Computed values

1. Y3InO6 in #148, magnesium atom occupying an indium lattice site (Mg_In), Wyckoff position 3a (0, 0, 0): r2SCAN with HSE06 band edges transition level ε(1-/0) measured from the VBM 1.07 eV, transition level ε(1-/0) measured down from the CBM 4.13 eV